Calculated properties

With ωB97X-D3(BJ), we obtain for the vapor-phase conversion of MoI4 to Mo((CH3)3CNH)I3 by protonolysis with (CH3)3CNH2 (byproduct HI) a Mo-N distance (new bond in the first product) of 1.86 Å, a Mo-N Mayer bond order (new bond in the first product) of 1.27, a Hirshfeld charge on the Mo in the first product of 0.45 e, a H-I distance (new bond in the second product) of 1.61 Å and a H-I Mayer bond order (new bond in the second product) of 0.99.

With RPBE-D3(0) on r²SCAN+rVV10 geometries, we obtain for one Cl atom on free-standing monolayer h-BN with a four-atom hole (one B and its three neighbours) (where it lands) (remark: bonds of the sheet break open) a net spin moment of 1 μB.

With r²SCAN+rVV10//rev-vdW-DF2, we obtain for the reaction SiH2SiH2* → 2 SiH2* on Ni-terminated δ-Ni2Si(100) (axes b < a < c) precovered with 13.4 Si per nm² (1.05 nm² cell) (remark: not checked against measurements; the surface itself rearranges) a reaction energy (each species adsorbed separately) of -0.15 eV.

With HSE06 on r²SCAN geometries, we obtain for an O atom (bonded to 1 In and 3 Zn; 2.69 Å from the defect) at interstitial H (charge -1; as H on metal; nearest metals In at 1.9 Å, In at 2.1 Å, Zn at 2.7 Å, Zn at 2.9 Å and In at 3.1 Å) in amorphous In-Ga-Zn-O (In:Ga:Zn = 5:1:6) (remark: such values missed their lab check; a learned potential made the glass; usually not the lowest form at this charge) a quadrupole coupling C_Q of ¹⁷O of 1.77 MHz.